First-principles data

The etch step (*Ge)2(*GeH)Si(OH) + HCl(g) → (*Ge)(*GeH)SiCl(OH) + *GeH (HCl breaking the Si-Ge back bond) on Si0.5Ge0.5(100) surface with OH on the Si atom and H on the Ge atom of every dimer, on alternating sides of the dimer row (at the Si that starts bonded to O at 1.66, Ge at 2.38, Ge at 2.39 and Ge at 2.46 Å, whose 2.39 Å bond breaks, 1.22 nm² cell) was studied in r²SCAN+rVV10 (remark: one random arrangement of the alloy), where its product Si-Cl bond length (new bond) equals 2.07 angstrom and its product Ge-H bond length (new bond) equals 1.54 angstrom.